Simulation summary

amorphous Si3N4 with 4.3 NH2 and 4.3 NH per 100 Å² of surface, reaction N-H* + MoCl5 → N-MoCl4* + HCl at a full inhibitor layer of butylamine (bound by BuNH2 → C4H11N*; 1.7 per nm²), surface cell area 1.16 nm², p = 10 Pa; transition-state theory on optB88-vdW//r2SCAN+rVV10 (remark: not checked against measurements; an unconfirmed saddle; its edge-sharing tetrahedra may be unusually reactive; one patch of a glass that a learned potential made; the slab has a lower form; with estimated vibrations); Arrhenius activation energy at 400 °C, relative to the adsorbed state 0.46 eV; log10 of the surface reaction rate constant relative to the adsorbed state, k in s⁻¹, T = 400 °C 9.7; log10(k_rev/s⁻¹) at 400 °C 11.7; log10 of the reaction probability per surface collision at 400 °C 0.0
aluminum–antimony neutral-atom pair in isolation, lowest electronic state found, head-on collision, vs. center-of-mass energy; scalar-relativistic CCSD(T) (remark: not checked against measurements; the basis may hold a barely bound electron too tightly); classical turning point at 3000 eV 0.3649 angstrom
HNEt2 adsorbed on hydroxylated monoclinic HfO2(-111), with 2.3 terminal OH and 2.3 bridging OH per nm², molecularly adsorbed at 0.76 per nm²; r2SCAN+rVV10; Bader net charge on the adsorbed molecule or its fragments 0.07 e; ΔE_vac on adsorption -0.54 eV
sphalerite-structure AlN:(Ca,Ta) with 8.33 at.% Ca and 4.17 at.% Ta relative to all cations, σ = 0, single SQS configuration, Al42Ca4Ta2N48; r2SCAN+rVV10; volume/cation 22.12 Å^3
AlRh (Pm-3m, no. 221), Al-rich by 0.2 at.%; r2SCAN + dilute-defect thermodynamics (remark: this method missed its lab check on diffusion in compounds); sum of effective vacancy formation energy and migration energy for diffusion via Al vacancies at 300 °C 3.89 eV; sum of effective vacancy formation energy and migration energy for diffusion via Rh vacancies at 300 °C 3.57 eV; apparent diffusion activation energy at 300 °C, Al antisite–vacancy complex mechanism, formation plus migration 4.86 eV; apparent diffusion activation energy at 300 °C, Rh antisite–vacancy complex mechanism, formation plus migration 8.19 eV; Q_eff for diffusion via divacancies at 300 °C, E_f + Em 3.98 eV; effective activation energy for diffusion via the Rh interstitial at 300 °C (formation + migration) 8.71 eV
beta-Ga2O3 (C2/m), vacancy of Ga next to a vacancy of O, charge -1, on the Ga site with 4 O at 1.84 to 1.87 Å, the Ga site with 4 O at 1.84 to 1.87 Å, the O site with 3 Ga at 1.84 to 1.94 Å and the Ga site with 4 O at 1.84 to 1.87 Å; r²SCAN; Bader charge of one O atom 3.4 Å from the defect center -1.28 e; ⟨q_Bader⟩ over 2 O atoms at 3.9 Å from the defect centre -1.29 e; Bader charge of one O atom 5.6 Å from the defect center -1.26 e; ⟨q_Bader⟩ over 2 Ga atoms at 5.6 Å from the defect centre 1.94 e; Bader charge of one O atom 6.5 Å from the defect center -1.30 e
a shorted capacitor of polar (Pca21) Hf0.5Zr0.5O2 (001) between Rh(110) electrodes, 8 cation planes thick, ordered alloy, fcc Rh strained to fit the film, abrupt single-domain model, polarization counted from cubic fluorite; LDA on r2SCAN+rVV10 geometries (remark: the same calculation in r2SCAN+rVV10 missed its lab check; includes any change in the interface's bonding); Φn(P away from electrode) − Φn(P toward electrode) -0.10 eV
clean (110) surface of RuAl, Cl atom (bonded to Al and 2 Ru of the surface; one of 3 alike) of reacted Si2Cl6 (split into Cl3Si2 (on Ru) and 3 × Cl (on Al and Ru)), θ = 1.00 nm⁻²; r2SCAN+rVV10 (remark: other products may be lower); length of the Cl-Al bond to the substrate 2.34 angstrom; shortest adsorbate–surface Cl–Ru distance 2.45 angstrom; longest Cl–Ru(surf) bond length 2.48 angstrom; height above the topmost non-hydrogen atom of the adsorbate-free surface 1.9 angstrom
amorphous InGaZnO4 with 6.9 OH groups/nm², Si atom (in C6H15O3Si; bonded to 3 O, and to O of the surface) of the adsorbed product of the step O-H* + Si(OEt)4 → O-Si(OEt)3* + EtOH, θ = 0.86 nm⁻²; HSE06 ΔSCF on r2SCAN+rVV10 geometries (remark: not checked against measurements; one small patch, and a learned potential made the glass; the surface is metastable, as it has a lower form; the product may have lower forms); core-level Si 2p3/2 binding-energy shift (relative to Si bonded to 4 O in gaseous Si(OEt)4) -0.65 eV
RuSi (Pm-3m, no. 221), site-exchange disorder, S_LRO = 0.91, versus 1 for the ordered crystal and 0 for random site occupancy; PBEsol; DOS at EF 0.23 states/(eV atom); E − E_perfect per atom 0.129 eV/atom
bare WC(0001), ending in W, reaction Ru(EtCp)2 → C14H17Ru* + H* (by C-H scission; Ru(EtCp)2 = bis(ethylcyclopentadienyl)ruthenium) at a full inhibitor layer of aniline (bound by aniline → C6H6N* + ½ H2; 3.4 per nm²), less one molecule per cell,, A = 0.88 nm² per cell; r2SCAN+rVV10; net Bader charge of the reacting W atom at the TS 1.01 e; net Bader charge of the reacting C atom at the TS -0.44 e; net Bader charge of the reacting H atom at the TS -0.16 e
SiF2CH3* -> SiFCH3* + F* on IrSi(011) with Si termination, in the b < a < c setting; rev-vdW-DF2 (remark: this method missed its lab check); barrier height from the adsorbed reactant to the transition state 0.06 eV
wz-ZnO with a cation-site Mg concentration of 33.3%, film orientation (0001), -2% biaxial strain, single quasi-random Zn32Mg16O48 supercell, lowest unconstrained path located for switching 48 formula units; PBEsol (remark: not checked against measurements); polarization reversal barrier 59.7 meV per formula unit
electron-attachment-induced fragmentation of gaseous B(NH2) into NH2⁻ and a neutral boron atom; ωB97M-V//ωB97X-D3(BJ) (remark: not checked against measurements); thermochemical reaction threshold ΔE(0 K) 5.03 eV
cubic O3Y2 (Ia-3, no. 206), H_i, charge state +1; r²SCAN (remark: such values missed their lab check); initial-state ΔBE(O 1s) vs. defect-free crystal (single atom at r = 3.7 Å from defect center) 0.41 eV; initial-state ΔBE(O 1s) vs. defect-free crystal (single atom at r = 3.9 Å from defect center) 0.37 eV; initial-state ΔBE(O 1s) vs. defect-free crystal (single atom at r = 4.1 Å from defect center) 0.39 eV
alpha-AlF3 (R-3c), B on F's site; HSE06 (remark: this charge state isn't settled); distance between B and its nearest neighbor F in the 0 charge state 1.59 angstrom; off-centre displacement of the B atom at charge 0 0.73 angstrom; distance between B and its nearest neighbor Al in the -1 charge state 2.01 angstrom; off-centre displacement of the B atom at charge -1 0.49 angstrom; distance between B and its nearest neighbor Al in the -2 charge state 2.01 angstrom; off-centre displacement of the B atom at charge -2 0.72 angstrom